Computed values

compound; system; functional; remark; mean IE of the two faces [eV]; mean electron affinity of the two faces [eV]; calculated band gap E_g (counting any surface states) [eV]
freestanding (100)-oriented antipolar Pbca ZrO2 thin film with a thickness of 6 cation layers; O exchanged for NH on both surfaces at 2 per 27 Å² each, indexed to lattice parameters 10.1, 5.3 and 5.1 Å; HSE06 on r²SCAN+rVV10 geometries; "not checked against measurements; sensitive to the arrangement of H; the k-mesh can miss a band edge"; 6.21; 1.60; 4.61
free-standing (112) slab of tetragonal (P42/nmc) Hf0.5Zr0.5O2 with 5 cation layers; indexing cell: 3.6 × 3.6 × 5.2 Å, cation order: alternating Hf/Zr planes, adsorbates: none; one-shot HSE06 on r²SCAN+rVV10 orbitals and geometries; "not checked against measurements; the film left that phase as it relaxed, and what it became depends on the search; the k-mesh can miss a band edge"; 7.12; 2.18; 4.94
c-HfO2 (111) slab in vacuum (Fm-3m, 5 cation layers); at +1.5% biaxial strain, bare, held to its symmetry; r²SCAN+rVV10; "not checked against measurements; keeps its phase only while its symmetry is held; the k-mesh can miss a band edge"; 7.07; 2.62; 4.45